DFT results

rev-vdW-DF2 predicts that the band of the bend of OH bonded to Si (mixed with the Si-O stretch of OH bonded to Si; motion of the slab's own bonds; 3 modes per cell) at the reacting site after the step O-SiMe3* + AlMe3 → O-AlMe2* + SiMe4 (earlier: SiMe3(NMe2) binds at O-H and loses NMe2 as HNMe2) on SiO2(101) (α-cristobalite, 4.9 single silanols/nm²) (in-plane cell area of 1.6 nm²) (remark: such values missed their lab check in r2SCAN+rVV10; the product may have lower forms) has an intensity-weighted average harmonic wavenumber of 871 cm⁻¹.